- wurtzite AlN with Ca on 4.17% of the cation sites and Sn on 4.17% of the cation sites, stress-free, one quasi-random Al44Ca2Sn2N48 cell: HSE06 (remark: the same calculation in r2SCAN+rVV10 missed its lab check) kt2 (electromechanical coupling) 7.6 %
- wurtzite ZnO doped with La (8.33% of cation sites), charge-compensated by cation vacancies (4.17% of cation sites), zero stress, one Zn42La4O48 special quasirandom structure (SQS): LDA (remark: not checked against measurements) kt2 (electromechanical coupling) 7.4 %
- Zn and Si co-doped wurtzite GaN (25% and 25% of cation sites, respectively), zero stress, one Ga24Zn12Si12N48 special quasirandom structure (SQS): r2SCAN+rVV10 (remark: not checked against measurements) kt2 (electromechanical coupling) 1.6 %
- wurtzite Al0.67Sc0.33N with Ca on 2.08% of the cation sites and Ti on 2.08% of the cation sites, stress-free, one quasi-random Al30Sc16TiCaN48 cell: HSE06 (remark: the same calculation in r2SCAN+rVV10 missed its lab check) kt2 (electromechanical coupling) 23.0 %
- wurtzite GaN with Mg on 8.33% of the cation sites and Sn on 8.33% of the cation sites, stress-free, one quasi-random Ga40Mg4Sn4N48 cell: r2SCAN (remark: not checked against measurements) kt2 (electromechanical coupling) 2.3 %
- wurtzite ZnO with Ca on 4.17% of the cation sites, stress-free, one quasi-random Zn46Ca2O48 cell: r2SCAN (remark: not checked against measurements) kt2 (electromechanical coupling) 9.1 %
- Zn and Si co-doped wurtzite GaN (8.33% and 8.33% of cation sites, respectively), (0001) film, equibiaxial strain -2%, one SQS realization, cell contents Ga40Zn4Si4N48: r2SCAN+rVV10 (remark: not checked against measurements) kt2 (electromechanical coupling) 0.7 %
- Y-doped wurtzite GaN with Y on 8.33% of cation sites, zero stress, one Ga44Y4N48 special quasirandom structure (SQS): r2SCAN (remark: not checked against measurements) kt2 (electromechanical coupling) 3.2 %
- La-doped wurtzite AlN with La on 16.7% of cation sites, (0001) film, equibiaxial strain +2%, one SQS realization, cell contents Al40La8N48: r2SCAN+rVV10 (remark: this method missed its lab check) kt2 (electromechanical coupling) 6.3 %
- In and La co-doped wurtzite AlN (4.17% and 4.17% of cation sites, respectively), zero stress, one Al44In2La2N48 special quasirandom structure (SQS): PBEsol (remark: the same calculation in r2SCAN+rVV10 missed its lab check) kt2 (electromechanical coupling) 7.0 %
- Gd-doped wurtzite Al0.67Sc0.33N with Gd on 2.08% of cation sites, zero stress, one Al31Sc16GdN48 special quasirandom structure (SQS): r2SCAN+rVV10 (remark: this method missed its lab check) kt2 (electromechanical coupling) 21.2 %
- B-doped wurtzite Al0.67Sc0.33N with B on 16.7% of cation sites, zero stress, one Al24Sc16B8N48 special quasirandom structure (SQS): r2SCAN+rVV10 (remark: this method missed its lab check) kt2 (electromechanical coupling) 17.2 %
- Be-doped wurtzite ZnO with Be on 25% of cation sites, zero stress, one Zn36Be12O48 special quasirandom structure (SQS): LDA (remark: not checked against measurements; functionals disagree widely) kt2 (electromechanical coupling) 5.5 %
- wurtzite GaN with Mg on 8.33% of the cation sites and Hf on 8.33% of the cation sites, (0001) film at +2% biaxial strain, one quasi-random Ga40Mg4Hf4N48 cell: LDA (remark: not checked against measurements) kt2 (electromechanical coupling) 7.5 %
- Ca and Si co-doped wurtzite AlN (16.7% and 16.7% of cation sites, respectively), (0001) film, equibiaxial strain 0%, one SQS realization, cell contents Al32Ca8Si8N48: LDA (remark: the same calculation in r2SCAN+rVV10 missed its lab check) kt2 (electromechanical coupling) 5.8 %
- Ca and Ta co-doped wurtzite AlN (16.7% and 8.33% of cation sites, respectively), zero stress, one Al36Ca8Ta4N48 special quasirandom structure (SQS): LDA (remark: the same calculation in r2SCAN+rVV10 missed its lab check) kt2 (electromechanical coupling) 12.4 %
- Mg and Ti co-doped wurtzite GaN (8.33% and 8.33% of cation sites, respectively), (0001) film, equibiaxial strain 0%, one SQS realization, cell contents Ga40Mg4Ti4N48: LDA (remark: not checked against measurements) kt2 (electromechanical coupling) 2.9 %
- Be-doped wurtzite ZnO with Be on 8.33% of cation sites, (0001) film, equibiaxial strain +2%, one SQS realization, cell contents Zn44Be4O48: r2SCAN+rVV10 (remark: not checked against measurements) kt2 (electromechanical coupling) 13.0 %
- In and Y co-doped wurtzite AlN (12.5% and 12.5% of cation sites, respectively), zero stress, one Al36In6Y6N48 special quasirandom structure (SQS): r2SCAN+rVV10 (remark: this method missed its lab check) kt2 (electromechanical coupling) 9.0 %
- In-doped wurtzite AlN with In on 33.3% of cation sites, (0001) film, equibiaxial strain -1%, one SQS realization, cell contents Al32In16N48: r2SCAN (remark: the same calculation in r2SCAN+rVV10 missed its lab check) kt2 (electromechanical coupling) 3.6 %
- wurtzite Al0.67Sc0.33N with La on 16.7% of the cation sites, (0001) film at -2% biaxial strain, one quasi-random Al24Sc16La8N48 cell: LDA (remark: the same calculation in r2SCAN+rVV10 missed its lab check) kt2 (electromechanical coupling) 10.6 %
- Gd-doped wurtzite Al0.83Sc0.17N with Gd on 4.17% of cation sites, zero stress, one Al38Sc8Gd2N48 special quasirandom structure (SQS): LDA (remark: the same calculation in r2SCAN+rVV10 missed its lab check) kt2 (electromechanical coupling) 14.1 %
- wurtzite Al0.75Sc0.25N with compensating vacancies on 2.08% of the cation sites and compensating vacancies on 2.08% of the N sites, stress-free, one quasi-random Al35Sc12N47 cell: PBEsol (remark: the same calculation in r2SCAN+rVV10 missed its lab check) kt2 (electromechanical coupling) 23.0 %
- wurtzite GaN with Sc on 33.3% of the cation sites, (0001) film at +1% biaxial strain, one quasi-random Ga32Sc16N48 cell: r2SCAN (remark: not checked against measurements) kt2 (electromechanical coupling) 13.1 %